With G0W0@ωB97X-D3(BJ)//ωB97X-D3(BJ), we obtain for gaseous Ga(CH2tBu)Cl2 (name: dichloro(neopentyl)gallium) (remark: not checked against measurements) an E_B of occupied level 14 (numbered from the HOMO, degenerate levels grouped) of 18.3 eV, an E_B of occupied level 15 (numbered from the HOMO, degenerate levels grouped) of 22.4 eV, an E_B of occupied level 16 (numbered from the HOMO, degenerate levels grouped) of 22.6 eV, an E_B of occupied level 17 (numbered from the HOMO, degenerate levels grouped) of 24.3 eV, an E_B of occupied level 18 (numbered from the HOMO, degenerate levels grouped) of 24.9 eV and an E_B of occupied level 19 (numbered from the HOMO, degenerate levels grouped) of 26.6 eV.
With G0W0@ωB97X-D3(BJ)//ωB97X-D3(BJ), we obtain for gaseous AlMe2(NEt2) (name: (diethylamido)dimethylaluminium) (remark: not checked against measurements) an E_B of occupied level 14 (numbered from the HOMO, degenerate levels grouped) of 20.6 eV, an E_B of occupied level 15 (numbered from the HOMO, degenerate levels grouped) of 21.8 eV, an E_B of occupied level 16 (numbered from the HOMO, degenerate levels grouped) of 22.7 eV, an E_B of occupied level 17 (numbered from the HOMO, degenerate levels grouped) of 24.1 eV and an E_B of occupied level 18 (numbered from the HOMO, degenerate levels grouped) of 27.2 eV.